We ran HSE06 on antimony replacing lead (Sb$_{\mathrm{Pb}}$) in Ti$_3$Pb$_2$O$_8$ in P$\bar{1}$ (substitution level 1/4) and found that its energy of substitution is 0.96 eV.

We ran HSE06 on niobium replacing tantalum (Nb$_{\mathrm{Ta}}$) in Ta$_2$LaBa$_3$O$_9$ in P$\bar{3}$m1 (substitution level 1/6) and found that its energy of substitution is 0.27 eV.

We ran HSE06 on Sn substituting for Ti (site 1 of 2) in Ti4ZnInO2 in P-6m2 (1 in 16) and found that its energy of substitution is 1.99 eV.

When phosphorus replacing copper (P$_{\mathrm{Cu}}$) (site 2 of 2) in famatinite-type Cu$_3$AsSe$_4$ (substitution level 1/12) is calculated with LDA (remark: doubtful: it includes the strain energy of another functional's geometry), the energy of substitution is 1.40 eV.

When Sc substituting for Nb in MgNbPd6 in P4/mmm (1 in 4) is calculated with HSE06, the energy of substitution is -1.36 eV.

We ran SOGGA on cadmium replacing indium (Cd$_{\mathrm{In}}$) in BiAu$_2$In in Pmmn (substitution level 1/8) and found that its energy of substitution is 0.32 eV.

We ran PET-OMat-S (machine-learned potential) on phosphorus replacing selenium (P$_{\mathrm{Se}}$) (site 3 of 3) in MoZrSe$_3$Te in P3m1 (substitution level 1/12) (remark: doubtful: it includes the strain energy of another functional's geometry) and found that its energy of substitution is 1.15 eV.

When Cs substituting for Ba (next to 4 Cl and 2 Si) in Ba4SiCl4 in C2/m (1 in 12) is calculated with HSE06 (remark: doubtful: it includes the strain energy of another functional's geometry), the energy of substitution is 1.42 eV.

We ran HSE06 on antimony replacing silicon (Sb$_{\mathrm{Si}}$) (8-fold site) in AlPt$_4$Sc$_2$Si$_3$ in P$\bar{4}$m2 (substitution level 1/12) and found that its energy of substitution is 0.83 eV.

When zinc replacing copper (Zn$_{\mathrm{Cu}}$) in NiCuK$_2$F$_6$ in I4/mmm (substitution level 1/4) is calculated with optB88-vdW (remark: doubtful: it includes the strain energy of another functional's geometry), the energy of substitution is -2.31 eV.

We ran PBEsol on bromine replacing tellurium (Br$_{\mathrm{Te}}$) in BiLa$_2$Te in R$\bar{3}$m (substitution level 1/7) and found that its energy of substitution is 0.26 eV.

When chromium replacing platinum (Cr$_{\mathrm{Pt}}$) in PtSn$_3$S$_7$Te in R3m (substitution level 1/4) is calculated with r2SCAN, the energy of substitution is -0.97 eV.

We ran PBEsol on iodine replacing tellurium (I$_{\mathrm{Te}}$) (site 1 of 3) in Zr$_5$Te$_6$ in P$\bar{3}$m1 (substitution level 1/18) and found that its energy of substitution is 0.49 eV.

We ran PBEsol on indium replacing aluminum (In$_{\mathrm{Al}}$) in ordered Ga$_{0.75}$Al$_{0.25}$P in I2$_1$2$_1$2$_1$ (substitution level 1/4) and found that its energy of substitution is 0.88 eV.

When gallium replacing aluminum (Ga$_{\mathrm{Al}}$) (11-fold site) in Al$_5$PtMg in P4/mmm (substitution level 1/20) is calculated with BEEF-vdW (remark: doubtful: it includes the strain energy of another functional's geometry), the energy of substitution is 0.17 eV.

When Zn substituting for Hg (site 1 of 2) in LiHg2AlSe4 in I-4 (1 in 10) is calculated with WC (remark: doubtful: it includes the strain energy of another functional's geometry), the energy of substitution is -0.65 eV.

When polonium on the sulfur site (Po_S) in a sheet of Re₂SSeTe₂ (substituted fraction x = 1/6) is calculated with r2SCAN, the energy of substitution is 1.49 eV.

We ran PBEsol on Br substituting for Se in Sc4As3Se in Pm-3m (1 in 4) and found that its energy of substitution is 1.03 eV.

We ran r²SCAN+rVV10 on iridium replacing ruthenium (Ir$_{\mathrm{Ru}}$) in Al$_5$Ni$_2$CoRu$_2$ in P4/mmm (substitution level 1/8) (remark: doubtful: it includes the strain energy of another functional's geometry) and found that its energy of substitution is -0.82 eV.

When antimony replacing bismuth (Sb$_{\mathrm{Bi}}$) in BiPd$_4$BaP$_2$ in P4/mmm (substitution level 1/4) is calculated with HSE06 (remark: doubtful: it includes the strain energy of another functional's geometry), the energy of substitution is -0.40 eV.

When phosphorus replacing tellurium (P$_{\mathrm{Te}}$) (site 1 of 2) in ordered Cd$_{0.8}$Hg$_{0.2}$S$_{0.6}$Te$_{0.4}$ in Cm (substitution level 1/6) is calculated with OFR2 (remark: doubtful: it includes the strain energy of another functional's geometry), the energy of substitution is 1.20 eV.

We ran r2SCAN on Ru substituting for Ta (10-fold site) in Ta2Si in Pnma (1 in 16) and found that its energy of substitution is 0.58 eV.

We ran r2SCAN on sulfur replacing tellurium (S$_{\mathrm{Te}}$) (next to 1 Ti and 2 Zr) in ordered Zr$_{0.5}$Ti$_{0.5}$Te$_2$ in P2/m (substitution level 1/16) (remark: doubtful: it includes the strain energy of another functional's geometry) and found that its energy of substitution is -1.05 eV.

When indium replacing tin (In$_{\mathrm{Sn}}$) (5-fold site) in SnZrS$_3$Se in P1 (substitution level 1/4) is calculated with MACE-MPA-0 (machine-learned potential) (remark: doubtful: it includes the strain energy of another functional's geometry), the energy of substitution is 0.55 eV.